Formula & Case & Theory & Remark & Result \\
\hline
thermal ALD of CoSi2 on Co/Si-terminated CoSi2(110) from Co(CH2CHCH2)(CO)3, then Si2Cl6, then H2 & doses: 10 Pa for 2 s then 100 Pa for 10 s then 100 Pa for 10 s, with 5 s purges & a mean-field microkinetic model on RPBE//rev-vdW-DF2 (worse than guessing on published processes) & this model missed its lab check; the model has no sink for the precursor's carbon, so any that stays limits growth; no growth of CoSi2; that may be false, as this functional puts deposition too far uphill & net areal density of Co atoms added per cycle at 100 °C 0.00 atoms/nm²; net areal density of Si atoms added per cycle at 100 °C 0.00 atoms/nm²; net areal density of Co atoms added per cycle at 200 °C 0.00 atoms/nm²; net areal density of Si atoms added per cycle at 200 °C 0.00 atoms/nm²; net areal density of Co atoms added per cycle at 300 °C 0.00 atoms/nm²; net areal density of Si atoms added per cycle at 300 °C 0.00 atoms/nm² \\
indium gallium oxide (amorphous, 1 In per 2 Ga) & Ga atom (bonded to 4 O; 2.40 Å from the defect) at interstitial H (charge +1; as a hydroxyl; nearest metals Ga at 2.2 Å, Ga at 2.4 Å, Ga at 2.5 Å, In at 2.9 Å and Ga at 3.3 Å) & LAK on r²SCAN geometries & such values missed their lab check; a learned potential made the glass & ⁷¹Ga quadrupolar coupling constant C_Q 27.1 MHz \\
amorphous InGaZnO4 with 6.9 OH per nm² & Sn atom (in C4H13N2OSn; bonded to O and 2 N, and to 3 O of the surface) of the adsorbed product of the step O-Sn(NMe2)3* + H2O → O-Sn(NMe2)2(OH)* + HNMe2 (earlier: Sn(NMe2)4 binds at O-H and loses NMe2 as HNMe2), coverage 0.86 per nm² & HSE06 ΔSCF on r²SCAN+rVV10 geometries & its lab check passed, but had no case like this; one small patch, and a learned potential made the glass; the surface is metastable, as it has a lower form; its calibration, in a metal, may not carry over; the product may have lower forms & Sn 3d5/2 BE (vs. E$_{vac}$ of the adsorbate-free surface, one-point calibration to experiment) 490.90 eV \\
bare monoclinic HfO2(-111) & N atom (bonded to 3 Si, and to Hf of the surface) of intact adsorbed trisilylamine, coverage 0.76 per nm² & PBEsol ΔSCF on r²SCAN+rVV10 geometries & not checked against measurements; at best metastable, as a reacted form is lower & N 1s BE shift from N with 3 bonded Si neighbors in SiH$_{3}$(NSi$_{2}$H$_{6}$) vapor -0.66 eV \\